Calculated properties

Cu(111) (clean surface), inhibitor layer of acetone (bound by acetone → C3H5O* + ½ H2), 1.48 nm² supercell, coverage of 0.7 molecules/nm² by r²SCAN+rVV10 → fractional surface coverage by the molecules' van der Waals spheres 0.17, diameter of the widest gap between adsorbed molecules 9.1 Å, mean top-atom height of the adsorbed molecules above the surface 4.0 Å
c-silicon, (V_Si–Sn_Si) defect complex, charge -1, spin 1/2, about C2h symmetry, nucleus: Si with 3 Si at 2.34 to 2.40 Å and 1 Sn at 2.84 Å, with the most spin, mean of 4 alike by HSE06 (remark: sensitive to the k-mesh; the isotropic part lacks core polarization) → ²⁹Si principal hyperfine coupling constant (smallest in magnitude) -129 MHz, intermediate-magnitude principal value of the ²⁹Si hyperfine tensor -130 MHz, largest-magnitude principal value of the ²⁹Si hyperfine tensor -188 MHz
the transition state for diffusion of O into the Al/Sc-terminated Al3Sc(111) surface, 1.1 O atoms/nm², between its most stable site on the surface and that up to 2.15 Å deep by rev-vdW-DF2 → O z-coordinate relative to the top atoms of the clean slab (positive towards vacuum) -0.98 Å, shortest O–Al distance 1.85 Å, shortest O–Sc distance 2.11 Å, partial charge on O from Bader analysis -1.74 e
HZO in Pc, point defect Co_Hf, total magnetization (μB): 2 for q = +1, 3 for q = 0, metastable minimum for q = 0 by HSE06 (remark: the same atoms are lower as another defect; the carrier changes its orbital on the way; a real capture probably passes through an excited state; the host also self-traps holes; such barriers missed their lab check, and real ones can be far lower) → Marcus barrier height for hole trapping at the defect with charge 0 0.02 eV
appearance of Cl⁺ from gaseous MoFCl2 under electron impact (co-products: MoFCl + 2 e⁻) by PBE0-D3(BJ)//ωB97X-D3(BJ) (remark: not checked against measurements) → thermochemical threshold at 0 K 17.02 eV
amorphous Nb2O5, one H2 molecule by transition-state theory on r²SCAN on r²SCAN+rVV10 geometries (remark: not checked against measurements; a learned potential made the glass; uncertain by an order of magnitude or more; a real film may be far more permeable) → log10 of the permeation coefficient in mol/(m·s·Pa) (low-pressure limit, 25 °C, median of 5 cells) -28.5, log10 of the permeation coefficient in mol/(m·s·Pa) (low-pressure limit, 200 °C, median of 5 cells) -22.9, log10 of the permeation coefficient in mol/(m·s·Pa) (low-pressure limit, 400 °C, median of 5 cells) -20.0
amorphous Si3N4 surface with 4.3 NH2 nm⁻² and 4.3 NH nm⁻², reaction N-H* + AlH3(NMe3) → N-AlH2(NMe3)* + H2 (AlH3(NMe3) = trihydrido(trimethylamine)aluminium), 1.16 nm² surface unit cell by r²SCAN+rVV10 (remark: this method missed its lab check on barriers; its edge-sharing tetrahedra may be unusually reactive; one patch of a glass that a learned potential made; the slab has a lower form) → activation barrier from the adsorbed state 1.18 eV, ΔE‡ relative to the separated reactants 0.08 eV
α-cristobalite SiO2(101) surface with 2.4 trimethylsiloxy groups/nm² and 2.4 OH/nm², etch step (*O)Si(CH3)3 + HF(g) + NH3(g) → *OH + NH3(g) + SiF(CH3)3(g) (HF breaking the last Si-O back bond, with NH3 as the proton's relay), surface unit cell of 1.63 nm² by r²SCAN+rVV10 → O-H distance of the newly formed bond in the product 0.96 Å
EtSH adsorbed on bare α-Al2O3(0001), molecular adsorption, coverage 0.73 nm⁻² by rev-vdW-DF2//r²SCAN+rVV10 (remark: not checked against measurements) → ΔE_ads (negative means binding) -1.29 eV
wurtzite AlN with La on 16.7% of the cation sites, (0001) film at +2% biaxial strain, one quasi-random Al40La8N48 cell, lowest unconstrained path found for polarization reversal in 48 formula units by r2SCAN (remark: not checked against measurements) → energy barrier for polarization reversal 32.8 meV per formula unit
bare Cu(111) versus amorphous SiO2 with 4.1 OH per nm², initial uptake of tetrakis(dimethylamido)zirconium after the inhibitor bis(dimethylamino)dimethylsilane (100 Pa; a full layer wherever it stays), precursor at 10 Pa by transition-state theory on r²SCAN+rVV10 (no better than guessing on published processes) (remark: this method missed its lab check on sticking probabilities; first steps on ideal surfaces, not a film's selectivity; one patch of a glass that a learned potential made; the slab has a lower form; this approach missed its lab check on selectivity; uptake on Cu(111) may be too high; uptake on SiO2 may be too high) → log10 of the relative uptake rate on Cu(111) versus SiO2 at 150 °C 7.3, log10 of the relative uptake rate on Cu(111) versus SiO2 at 250 °C 7.7, log10 of the relative uptake rate on Cu(111) versus SiO2 at 350 °C 7.8
amorphous InGaZnO4, O atom (bonded to 1 In, 1 Ga and 2 Zn at 1.89 to 2.15 Å), defect-free, quenched sample 6 by r²SCAN with semicore states (remark: such values missed their lab check; a learned potential made the glass) → C_Q(¹⁷O) 3.64 MHz
pristine AlN(10-10), surface Al atom (bonded to 3 N, and to N of the adsorbate; 0.1 Å below the adsorbate-free surface's top heavy atom) beside intact adsorbed N2, at a coverage of 1.08/nm² by HSE06 ΔSCF on r²SCAN+rVV10 geometries (remark: its lab check passed, but had no case like this; its calibration, in a metal, may not carry over) → Al 2p3/2 binding energy (referenced to the vacuum level of the adsorbate-free surface, calibrated to one measured line) 78.31 eV
wurtzite gallium nitride, point defect Mo_Ga, total spin moment of 0 μB in the +3 charge state and 1 μB in the +2 charge state by r2SCAN (remark: such barriers missed their lab check, and real ones can be far lower) → Marcus barrier height for electron trapping at the defect with charge +3 0.82 eV, classical barrier for hole capture at charge state +2 (configuration-coordinate diagram) 0.00 eV, Marcus barrier height for hole trapping at the defect with charge +2 0.00 eV
Ga2RuLi in Fm-3m by r2SCAN (remark: not checked against measurements) → S_F, summed over both spins 34.8 Å⁻², average Fermi velocity 8.07 ×10⁵ m/s, density of states at the Fermi level 0.390 states/(eV atom)
amorphous mixed oxide of indium, gallium and zinc in the atomic proportions 1:1:2, O atom (bonded to 1 In, 1 Ga and 2 Zn at 1.91 to 2.12 Å), pristine structure from quench run 3 by r2SCAN (remark: such values missed their lab check; a learned potential made the glass) → C_Q(¹⁷O) 2.23 MHz, EFG tensor asymmetry 0.63
tantalum in Im-3m, isolated [111] wire in vacuum, 0.98 nm in diameter,, 12 atoms/cell by PBEsol on rescaled r²SCAN geometries (remark: functionals differ widely on its moments) → largest local magnetic moment on any atom 0.00 Bohr magnetons
splitting of chemisorbed CC(O)CC(CF3)O into adsorbed CC(O)CC(CF2)O and a fluorine adatom on Al-terminated θ-CuAl2(001) by optB88-vdW//rev-vdW-DF2 (remark: not checked against measurements; the surface itself rearranges) → reaction energy at infinite separation of the adsorbed species -1.69 eV
gas-phase dissociation ZnMe(nPr) → ZnMe + nPr by CCSD(T)//ωB97X-D3(BJ) (remark: not checked against measurements) → D_0 3.06 eV
adsorbate-free W(110), one impact of a neutral 25 eV H atom, launched straight down at a 0 K slab, toward a spot 0.1 Å from the highest W atom, on a line 0.10 Å from a top W and 1.48 Å from another W 2.1 Å below the top, depths counted down from the highest host atom, negative values lying above it by r²SCAN molecular dynamics (remark: one trajectory, not a mean; leaves out the loss to the electrons, which may be larger) → projectile d_NN (t = 0.1 fs) 2.86 Å, projectile d_NN (t = 1 fs) 2.23 Å, projectile d_NN (t = 1.9 fs) 1.60 Å, projectile d_NN (t = 2.8 fs) 0.98 Å, projectile d_NN (t = 3.4 fs) 0.81 Å, projectile d_NN (t = 4.4 fs) 1.23 Å
nickel disilicide in Fm-3m, randomly located silicon vacancy defects (V_Si), defect-to-lattice-site ratio 2.9:100, corresponding to 4% of the silicon positions by PBEsol → typical Ni–Ni nearest-neighbor distance 3.73 Å, typical separation of Ni from its nearest Si neighbour 2.30 Å, typical Si–Si nearest-neighbor distance 2.66 Å
*CFO → *CO + *F over Mo(110) by optB88-vdW//rev-vdW-DF2 (remark: not checked against measurements) → reaction energy at infinite separation of the adsorbed species -1.39 eV
CdY2Ge2 in P4/mbm, geometry optimized at the r²SCAN level by PBEsol → ballistic conductance per unit area across the (001) plane 0.298 ×10¹⁵ S/m², ballistic conductance per unit area across the (100) plane 0.221 ×10¹⁵ S/m², ballistic conductance per unit area across the (110) plane 0.222 ×10¹⁵ S/m², ballistic conductance per unit area across the (101) plane 0.295 ×10¹⁵ S/m², ballistic conductance per unit area across the (111) plane 0.289 ×10¹⁵ S/m²
the reaction CH3CHC(O)CHCHCHC* + O* → CH2CHC(O)CHCHCHC* + OH* on Rh(111) by RPBE//rev-vdW-DF2 (remark: not checked against measurements) → reaction energy at infinite separation of the adsorbed species 0.37 eV
gaseous GaFBr2, name: dibromofluorogallium by ωB97M-V//ωB97X-D3(BJ) (remark: not checked against measurements) → first adiabatic ionization energy 10.85 eV, electron affinity (vertical) 0.65 eV, EA_ad 1.97 eV, negative-ion vertical detachment energy 3.22 eV
gaseous Te(SiH3)2, name: bis(silyl)tellurium by ωB97M-V//ωB97X-D3(BJ) (remark: not checked against measurements) → vertical ionization energy 8.48 eV, first adiabatic ionization energy 8.18 eV, EA_ad 0.25 eV, negative-ion vertical detachment energy 1.76 eV
pair of neutral Co and Se atoms in vacuum, collision: head-on, energy: CM frame, electronic state: lowest found by scalar-relativistic ωB97M-V (remark: not checked against measurements) → minimum internuclear distance at a collision energy of 1 eV 1.658 Å, minimum internuclear distance at a collision energy of 3 eV 1.587 Å, minimum internuclear distance at a collision energy of 10 eV 1.439 Å, minimum internuclear distance at a collision energy of 30 eV 1.243 Å, minimum internuclear distance at a collision energy of 100 eV 1.000 Å, minimum internuclear distance at a collision energy of 300 eV 0.788 Å
Σ41 (540)[001] symmetric tilt grain boundary in rock-salt TiN by r2SCAN (remark: a lower structure may exist) → shortest nitrogen-nitrogen distance 2.65 Å, shortest N-Ti contact 1.94 Å, shortest titanium-titanium distance 2.73 Å
amorphous mixed oxide of indium, gallium and zinc in the atomic proportions 2:1:2, In atom (neighbours O at 2.05, 2.07, 2.11 and 2.12 Å; nearest metal Zn at 2.95 Å; 2.16 Å from the defect) at an O vacancy (charge +1; the missing O was bonded to 3 In; nearest metals In at 2.1 Å, In at 2.2 Å, In at 2.6 Å, In at 3.3 Å and Zn at 3.5 Å) by HSE06 on r²SCAN geometries (remark: not checked against measurements; a learned potential made the glass; this method's Ga and In couplings were 30 to 70% too small in two measured radicals; the isotropic part lacks core polarization; this form is never the stable one in HSE06) → isotropic hyperfine constant A_iso of ¹¹⁵In 435 MHz, ¹¹⁵In HFCC (smallest-magnitude principal component) 417 MHz, second-strongest principal hyperfine coupling to the indium-115 nucleus 418 MHz, largest-magnitude eigenvalue of the In-115 hyperfine matrix 470 MHz
m-zirconium dioxide, point defect V_Zr, charge -3, spin 1/2, about C1 symmetry, nucleus: O with 4 Zr at 2.18 to 2.30 Å and 1 O at 2.20 Å, 2.2 Å from the atom with the most spin by HSE06 (remark: this charge is never the stable one) → smallest-magnitude principal value of the ¹⁷O hyperfine tensor -23.8 MHz, ¹⁷O A-tensor eigenvalue of intermediate magnitude -24.4 MHz, ¹⁷O HFC principal value A_ii (greatest in magnitude) -125 MHz, core spin-polarisation contribution to A_iso(¹⁷O) 28.5 MHz
gas-phase reaction Hf(CH3O)3Cp + Si(NH2)4 → Hf(CH3O)2(NH2)Cp + Si(NH2)3(OCH3), second reactant: a molecular model of an amino group; surface modeled: silicon nitride by r²SCAN-D4//ωB97X-D3(BJ) (remark: not checked against measurements) → enthalpy of reaction at 298 K 24.0 kJ mol⁻¹
the gas-phase ligand exchange MoCl4 + BH3 → MoHCl3 + BH2Cl by PBE0-D3(BJ)//ωB97X-D3(BJ) (remark: not checked against measurements) → enthalpy of reaction at 298 K 4.8 kJ mol⁻¹